Simulation summary

Calculations on a neutral vacant Al site (Va_Al) (site 2 of 2) in montebrasite (LiHAlPO5) (36-atom supercell) with r²SCAN+rVV10 yield a net spin moment of the cell of 3 μB.